Computed values

Formula, Case, Theory, Remark, Result
monoclinic gallium(III) oxide, "Si-C pair (SiGa–CO), lowest-energy structure taken separately for each charge", r2SCAN meta-GGA, its two charges lie on unlike sites or axes; not checked against measurements, (0/-) defect level above the top of the valence band 2.85 eV; pressure coefficient of the (0/-1) charge transition level with respect to the valence band edge 24 meV/GPa; pressure coefficient of the depth of the (0/-1) charge transition level below the conduction band edge 21 meV/GPa
Co at the Σ7 (0001) twist grain boundary in hcp Ru, "substituting for Ru, 2.26 solute atoms per nm²", r2SCAN + Landauer transport, this method missed its lab check on pure metals' clean boundaries; what a magnetic solute adds depends strongly on the functional; the functionals differ on the solute's moment; may not be converged, spin-up specific resistance 1.31 fΩ m²; spin-down RA product 1.26 fΩ m²
"AlMe2Cl adsorbed on fluorinated hexagonal La2O3(0001), with 15.0 F per nm²", "coverage 0.83 per nm², intact", HSE06-D3//r2SCAN+rVV10, "not checked against measurements; one of several forms of this termination; the surface is metastable, as it has a lower form", adsorption energy referenced to half a gas-phase [AlMe2Cl]2 molecule -1.14 eV
non-crystalline Al2O3 with 7.2 surface OH groups per square nanometer, "reaction Mo(CO)6 → Mo(CO)5* + CO at a full inhibitor layer of pivalic acid (bound by tBuCOOH + OH* → C5H9O2* + H2O; 3.6 per nm²), 1.11 nm² slab cell, gas phase at 10 Pa", transition-state theory on optB88-vdW//r2SCAN+rVV10, "not checked against measurements; from a constrained structure, not a true saddle; one patch of a glass that a learned potential made; the slab has a lower form; with estimated vibrations", "log10 of the first-order rate constant for reaction of the adsorbed species, in s⁻¹, at 250 °C -45.9"
amorphous SiO2 with 4.1 OH per nm², "reaction O-H* + MoF6 → O-MoF5* + HF at a full inhibitor layer of (dimethylamino)trimethylsilane (bound by SiMe3(NMe2) + H* → SiC3H9* + C2H7N; 2.8 per nm²), 1.45 nm² cell, gas at 10 Pa", transition-state theory on HSE06-D3(BJ)//r2SCAN+rVV10, not checked against measurements; one patch of a glass that a learned potential made; the slab has a lower form; with estimated vibrations, "log10(r_net / s⁻¹) per site at 250 °C, competing reactions neglected -16.9; log10(r_net / s⁻¹) per site at 400 °C, competing reactions neglected -13.0; log10(r_net / s⁻¹) per site at 550 °C, competing reactions neglected -10.4"
scandium trialuminide, "non-close-packed step running along [11-2] on the (111) surface, L12 structure, unreconstructed, one layer high, from the vicinal (132) surface with terraces 5.8 Å wide, lowest-energy edge termination in PBEsol at midway chemical potentials, whose least coordinated atom is Sc with 6 neighbours, with 0.33 more Sc atoms per period than the crystal and its terraces would have", DFT (PBEsol), -, "drop in ledge energy per repeat length on geometry optimization 38 meV; number of missing neighbors within 3.46 Å per step period, in excess of those of the terraces 8; step-edge repeat length 9.98 Å; step height 2.35 Å"
gas-phase dissociative electron attachment e⁻ + Ir(allyl)(CO) → Ir(allyl)⁻ + CO, -, ωB97M-V//ωB97X-D3(BJ), not checked against measurements, 0 K thermochemical threshold energy 1.80 eV
an O vacancy in a stack of amorphous Ta2O5 between TiN(001) electrodes with 5.2 more O per nm², "1.9 Å from the electrode's outer plane at interface 2, at a site bonded to 1 Ta + 1 Ti, 8.6×10¹³ per cm²", r2SCAN meta-GGA, one site in one model; only metastable here; not checked against measurements, "defect formation energy at the electrode Fermi level, referenced to O2 molecules 3.18 eV; scavenging reaction energy, this site's O to an inner N site of the electrode with the N pushed interface-ward or into the interface, negative if favorable 3.35 eV; O scavenging energy with this site's O substituting at an already empty N site in the electrode (negative = energy gain) -1.54 eV; relocation energy of oxygen from this site to the nearest interface (negative if favorable) 0.27 eV"
an isolated pair of neutral Sc and Ba atoms, "lowest electronic state found, head-on collision, by centre-of-mass energy", scalar-relativistic Hartree-Fock, not checked against measurements, distance of closest approach at 3000 eV 0.4286 Å
"Pca2₁ HfO2 with 3.12% Mg on cation sites, compensated by vacancies on 1.56% of O sites", "coherent with the (111) plane of the polar phase at +3% biaxial strain, in its own most stable orientation, one SQS supercell (Hf31MgO63)", DFT-LDA, not checked against measurements, shortest pseudocubic lattice parameter 5.042 Å; bpc (apc ≤ bpc ≤ cpc) 5.048 Å; longest edge of the pseudocubic cell 5.236 Å
gas-phase dissociative electron attachment e⁻ + Ni(CO)2(CNMe) → Ni(CO)(CNMe)⁻ + CO, CNMe: methyl isocyanide, ωB97M-V//ωB97X-D3(BJ), not checked against measurements; the double hybrid and the other functionals disagree, 0 K thermochemical threshold energy 0.95 eV
gas-phase reaction WCl5(NCO) → WCl5 + NCO, -, r2SCAN-D4//PBE0-D3(BJ), not checked against measurements; spin-orbit coupling is treated only roughly, bond dissociation enthalpy at 298 K 274.1 kJ mol⁻¹
O vacancy with added 2 H near the interface of HfO2/SiO2 on Si0.75Ge0.25(001) strained to Si, "0.1 Å from SiO2/Si0.75Ge0.25 interface 1 on the upper (001) face of Si0.75Ge0.25, within the amorphous SiO2", HISS, one site in one model; one charge is only metastable; the passivant doesn't stay bonded at the defect; its depth differs with its charge; the same calculation in HSE06 missed its lab check, "E(+2/0) − EV, with EV of Si0.75Ge0.25 -1.16 eV"
a-Al2O3-coated a-InGaZnO4, "O vacancy with added 2 H (charge +4; 1.8 Å into the amorphous InGaZnO4 from the interface; nearest its centre are O at 1.1 Å, H at 1.3 Å and Ga at 1.3 Å) in a stack", PBEsol on HSE06 geometries, atoms' shifts narrowly missed their lab check; one small model of the interface; includes a wider rearrangement of the stack; atoms move off their sites; the passivant doesn't stay bonded at the defect; the defect has rebonded away from its first site, "initial-state Ga 2p binding energy shift due to the defect, for a single atom 3.5 Å from the defect centre 1.01 eV; initial-state Zn 2p binding energy shift due to the defect, for a single atom 3.9 Å from the defect centre 0.77 eV; initial-state O 1s binding energy shift due to the defect, for a single atom 4.1 Å from the defect centre 1.13 eV; initial-state Ga 2p binding energy shift due to the defect, for a single atom 4.2 Å from the defect centre 1.16 eV; initial-state O 1s binding energy shift due to the defect, for a single atom 4.4 Å from the defect centre 0.80 eV; initial-state Ga 2p binding energy shift due to the defect, for a single atom 4.6 Å from the defect centre 0.65 eV"
H-covered GaN(0001)-2×2 with N adatoms, "reaction B(C2H5)3(g) + H* → B(C2H5)2* + C2H6(g) (exchange with a surface group; the molecule's C atom bonds to the surface group's H atom, and the rest of the molecule stays on the surface) at a surface N adatom, 1.05 nm² cell", r2SCAN+rVV10, not checked against measurements; a higher saddle may lie on the way, "activation barrier from an intermediate 1.60 eV; apparent barrier referenced to separated reactants -0.70 eV; Ea,rev (from an intermediate) 1.78 eV"
(33-62) twin interface in WC with the WC-type structure, -, DFT (PBEsol), not checked against measurements, W_sep (work of separation) 4.90 J/m^2